Calculated properties

gaseous CoCp(C2Me2) (name: (2-butyne)(cyclopentadienyl)cobalt) was studied in G0W0@ωB97X-D3(BJ)//ωB97X-D3(BJ) (remark: not checked against measurements; a ground state's spin is unsure), where its electron binding energy of occupied level 25, numbered downward from the highest with degenerate levels taken together equals 14.8 eV, its electron binding energy of occupied level 26, numbered downward from the highest with degenerate levels taken together equals 14.9 eV, its electron binding energy of occupied level 27, numbered downward from the highest with degenerate levels taken together equals 16.2 eV, its electron binding energy of occupied level 28, numbered downward from the highest with degenerate levels taken together equals 17.2 eV, its electron binding energy of occupied level 29, numbered downward from the highest with degenerate levels taken together equals 17.6 eV and its electron binding energy of occupied level 30, numbered downward from the highest with degenerate levels taken together equals 22.0 eV. gaseous NiH(iPr-amd) (name: (N,N'-diisopropylacetamidinato)hydridonickel) was studied in G0W0@ωB97X-D3(BJ)//ωB97X-D3(BJ) (remark: not checked against measurements), where its electron binding energy of occupied level 25, numbered downward from the highest with degenerate levels taken together equals 12.8 eV, its electron binding energy of occupied level 26, numbered downward from the highest with degenerate levels taken together equals 13.5 eV, its electron binding energy of occupied level 27, numbered downward from the highest with degenerate levels taken together equals 13.6 eV, its electron binding energy of occupied level 28, numbered downward from the highest with degenerate levels taken together equals 13.7 eV, its electron binding energy of occupied level 29, numbered downward from the highest with degenerate levels taken together equals 13.7 eV and its electron binding energy of occupied level 30, numbered downward from the highest with degenerate levels taken together equals 13.7 eV. Within G0W0@ωB97X-D3(BJ)//ωB97X-D3(BJ), gaseous NbF4(NHtBu) (name: (tert-butylamido)tetrafluoroniobium) (remark: not checked against measurements) is found to have an electron binding energy of occupied level 25, numbered downward from the highest with degenerate levels taken together of 35.3 eV and an electron binding energy of occupied level 26, numbered downward from the highest with degenerate levels taken together of 36.2 eV. gaseous NbCl5(thf) (name: pentachloro(tetrahydrofuran)niobium) was studied in G0W0@ωB97X-D3(BJ)//ωB97X-D3(BJ) (remark: not checked against measurements), where its electron binding energy of occupied level 25, numbered downward from the highest with degenerate levels taken together equals 24.4 eV, its electron binding energy of occupied level 26, numbered downward from the highest with degenerate levels taken together equals 24.6 eV, its electron binding energy of occupied level 27, numbered downward from the highest with degenerate levels taken together equals 24.7 eV, its electron binding energy of occupied level 28, numbered downward from the highest with degenerate levels taken together equals 25.3 eV, its electron binding energy of occupied level 29, numbered downward from the highest with degenerate levels taken together equals 25.7 eV and its electron binding energy of occupied level 30, numbered downward from the highest with degenerate levels taken together equals 33.1 eV. gaseous InCl(NEtMe) (name: chloro(ethylmethylamido)indium) was studied in G0W0@ωB97X-D3(BJ)//ωB97X-D3(BJ) (remark: not checked against measurements), where its electron binding energy of occupied level 25, numbered downward from the highest with degenerate levels taken together equals 24.6 eV, its electron binding energy of occupied level 26, numbered downward from the highest with degenerate levels taken together equals 28.0 eV and its electron binding energy of occupied level 27, numbered downward from the highest with degenerate levels taken together equals 28.9 eV. gaseous WO2(OtBu)2 (name: bis(tert-butoxo)dioxotungsten) was studied in G0W0@ωB97X-D3(BJ)//ωB97X-D3(BJ) (remark: not checked against measurements), where its electron binding energy of occupied level 25, numbered downward from the highest with degenerate levels taken together equals 30.9 eV. Within G0W0@ωB97X-D3(BJ)//ωB97X-D3(BJ), gaseous WOCl4(py) (name: tetrachlorooxo(pyridine)tungsten) (remark: not checked against measurements) is found to have an electron binding energy of occupied level 25, numbered downward from the highest with degenerate levels taken together of 24.7 eV, an electron binding energy of occupied level 26, numbered downward from the highest with degenerate levels taken together of 24.8 eV, an electron binding energy of occupied level 27, numbered downward from the highest with degenerate levels taken together of 25.2 eV, an electron binding energy of occupied level 28, numbered downward from the highest with degenerate levels taken together of 26.1 eV, an electron binding energy of occupied level 29, numbered downward from the highest with degenerate levels taken together of 29.0 eV and an electron binding energy of occupied level 30, numbered downward from the highest with degenerate levels taken together of 30.1 eV.